First-principles data

At the r2SCAN meta-GGA level, the Mo-Ti pair (Mo on Cu's site and Ti on Cu's site) in copper [Fm-3m] (supercell of 108 sites, pair distance 3.60 Å, ideal sites 3.57 Å apart, 4 shared host neighbours) shows a minimum Ti-Cu distance of 2.56 Å and an offset Δr(Ti) from the lattice site of 0.01 Å.